We ran DFT-r2SCAN on RbBrF6 in R-3m and found that its formation energy is -1.6 eV/atom. When Sn5CdTeSe5 in Cm is calculated with BEEF-vdW, the hole mass (harmonic mean over directions) is 0.183 m_e. We ran DFT-r2SCAN on the (101) surface of Ir3Si in I4/mcm (10.9 Å film) and found that its work function is 5.1 eV. We ran DFT-HSE06 on the (11-20) MgLaPd4In2 surface in R-3m (11.3 Å thick film) and found that its work function is 3.9 eV. When Si substituting for Au in L10 AuCu in P4/mmm (1 in 16) is calculated with DFT-r2SCAN, the density of states within about 0.4 eV of the Fermi level is 0.286 states/eV per atom. We ran HISS on InGa3Se4Te2 in Cm and found that its calculated widest gap near the Fermi level is 1.791 eV and its calculated gap between filled and empty levels is 1.791 eV. We ran DFT-r2SCAN on a neutral Ti vacancy (next to 4 S and 2 Se) in a sheet of Hf3Ti2S4Se6 (30-atom cell) (remark: doubtful: the cell, or its vacuum, may be too small for this result) and found that its work function is 6.4 eV. We ran HISS on the (101) Pt5PdCu4 surface in P4/mmm (10.8 Å thick film) (remark: doubtful: it includes the strain energy of another functional's geometry) and found that its surface energy is 1.8 J/m2.